DFT results

According to PW91, a (100)-oriented surface of β-lithium metagallate (8.1 Å thick film) has an ionization potential of 5.77 eV.
At the r²SCAN level, the neutral Se_S defect in Zn₄Se₂TeS (space group I-42m) (32 atoms per supercell, pure elements as reference) shows a defect formation energy of 0.28 eV.
At the HSEsol level, a two-dimensional crystal of Sb₂OTe₂ (space group C2/m) (2-layer) shows an electron affinity of 4.15 eV.
According to GFN1-xTB (tight binding), InGa₄AsP₄ (space group I-4) has a shear modulus (Hill average) of 35.63 GPa, a Young's modulus (Hill average) of 91.39 GPa, an elastic constant C11 of 109.7 GPa, an elastic constant C12 of 46.15 GPa, an elastic constant C13 of 53.75 GPa and an elastic constant C33 of 103.1 GPa.
According to optB88-vdW, a (0001)-oriented surface of MoSn₂ (space group P6₂22) (12.3 Å thick film) has a work function of 4.43 eV.
According to rev-vdW-DF2, a sheet of PtS2 (space group P-3m1) (2 layers) has a computed smallest direct gap of 1.219 eV.
At the PBE level, the Si_In defect in AlIn (space group R-3m) (1/16 substitution) shows a substitution energy of 0.50 eV.
According to PBE, the neutral Se_S defect in Zn₅S₄Se (space group I-4) (calculated in a cell of 30 atoms) has a mean outward shift of the defect site's first shell of neighbours of 0.089 Å and a largest shift of a host atom of 0.092 Å.
According to PBE, the neutral S_Ge defect (next to 2 S and 4 Se) in a sheet of Ge₂TeSSe₂ (calculated in a cell of 36 atoms) has a density of states within about 0.4 eV of the Fermi level of 0.344 states/eV per atom.
At the r²SCAN level, a (110)-oriented surface of SrPd₂BiP (space group I4mm) (4.4 Å thick film) shows a work function of 3.72 eV.
At the HSE06 level, Si₂GeSn (space group P-4m2) ((001) biaxial strain, ε∥ = +2.4%) shows a computed widest gap near the Fermi level of 0.571 eV and a computed gap between filled and empty levels of 0.571 eV.
According to HSE06, a (001)-oriented surface of arsenopyrite-type RuSbTe (6.1 Å thick film) (remark: doubtful: the step to a band edge, which was taken from another method's bands, may not hold here) has an electron affinity of 4.86 eV.
At the PBEsol level, the neutral V_B defect in yttrium hexaboride (space group Pm-3m) (calculated in a cell of 28 atoms) shows a mean outward shift of the defect site's first shell of neighbours of -0.081 Å and a largest shift of a host atom of 0.105 Å.
According to HSE06, a sheet of NaTiWO4 (space group P3m1) (1 layer) has a largest spin moment on one atom of 0.367 μB.
At the MACE-MPA-0 (machine-learned potential) level, a (010)-oriented surface of Hf₄ZrN₅ (space group Immm) (4.5 Å thick film) shows a surface energy of 1.34 J/m².
At the LAK level, Mg₂CdPI₂Cl (space group P4/mmm) shows a density of states within about 0.4 eV of the Fermi level of 0.060 states/eV per atom.
According to WC, a film, in (110) orientation, of MgTaN₂ (roughly 9 Å in thickness, a {100} face of the cubic parent, outermost magnesium substituted with zinc) has a density of states within about 0.2 eV of the Fermi level of 0.172 states/eV per atom.
According to PBEsol, D03 Fe₃Ga (space group Fm-3m) has a net moment of 1.49 μB per atom.
According to PBEsol, Fe₂SeO₆ (space group P4₂/mnm) (remark: not the ground state) has a net moment of 0.35 μB per atom.
According to PBEsol, TiNbC₂ (space group P4/mmm) has a density of states within about 0.4 eV of the Fermi level of 0.307 states/eV per atom.
At the LDA level, Ag3Sb (space group Pmm2) shows a density of states within about 0.4 eV of the Fermi level of 0.272 states/eV per atom.
At the LDA level, the neutral V_Bi defect (site 1 of 3) in bismuth monotelluride (space group P-3m1) (calculated in a cell of 36 atoms) (remark: doubtful) shows a net spin moment of the cell of 0.008 μB and a largest spin moment on one atom of 0.002 μB.
According to PET-OMat-S (machine-learned potential), the Zr_Ti defect in Ta₃TiC₄ (space group Pm-3m) (1/4 substitution) has a substitution energy of 0.11 eV.
According to PBE, VWO₅ (space group Pmma) has a volume of 11.9 Å³ per atom.